| compound | space group | functional | difference between the direct and fundamental band gaps (HSE06+SOC) [eV] | HSE06 band gap reduction due to spin-orbit coupling [eV] |
|---|---|---|---|---|
| 2H-molybdenum ditelluride | #194 | HSE06 with spin-orbit coupling | 0.12 | 0.04 |